Be2Sn2As3P (C2) | r2SCAN+rVV10 | modulus of elasticity in shear: 49 GPa | modulus of elasticity: 120 GPa
Ag2HgGeTe2S2 (C2) | r2SCAN | modulus of elasticity in shear: 14 GPa | modulus of elasticity: 39 GPa
HfZr5Zn4 (P4mm) | r2SCAN | modulus of elasticity in shear: 47 GPa | modulus of elasticity: 124 GPa
Sc3CuGe3 (C2/m) | r2SCAN | modulus of elasticity in shear: 65 GPa | modulus of elasticity: 160 GPa
stannite-type Cu2HgSnTe4 | r2SCAN+rVV10 | modulus of elasticity in shear: 20 GPa | modulus of elasticity: 54 GPa
Ga2SiS (P-4m2) | r2SCAN+rVV10 | modulus of elasticity in shear: 42 GPa | modulus of elasticity: 106 GPa
Ba(N3)2 (P21/m) | r2SCAN+rVV10 | modulus of elasticity in shear: 12 GPa | modulus of elasticity: 32 GPa
PbGa2O4 (Ama2) | r2SCAN | modulus of elasticity in shear: 34 GPa | modulus of elasticity: 87 GPa
Cu2InTe3 (Cc) | r2SCAN+rVV10 | modulus of elasticity in shear: 17 GPa | modulus of elasticity: 47 GPa
Er6Cu16Al7 (Fm-3m) | r2SCAN | modulus of elasticity in shear: 62 GPa | modulus of elasticity: 156 GPa
TaAlGe (Fdd2) | r2SCAN | modulus of elasticity in shear: 101 GPa | modulus of elasticity: 251 GPa
Ti6Si2B (P-62m) | r2SCAN | modulus of elasticity in shear: 112 GPa | modulus of elasticity: 272 GPa